DFT results

rhombohedral ScYAsSb (space group R3m, no. 160) by MACE-MPA-0 (machine-learned potential) -> volume per atom 25.1 A^3/atom
hexagonal Ti3InN2 (space group P63/mmc, no. 194), external pressure of 16 GPa by DFT (r2SCAN) -> volume per atom 11.8 A^3/atom
InScTl2Se4 (space group P2/m) by PET-OMat-S (machine-learned potential) -> volume per atom 27.5 A^3/atom
monoclinic YMn3Ga9 (space group C2/m, no. 12) by SevenNet-0 (machine-learned potential) -> volume per atom 16.0 A^3/atom